DFT results

Crystal, Space group, Case, Theory, Theoretical band gap [eV]
hexagonal Pt₂B, "P6₃/mmc, hexagonal", +0.75% biaxial strain parallel to (0001), HSE, 0.00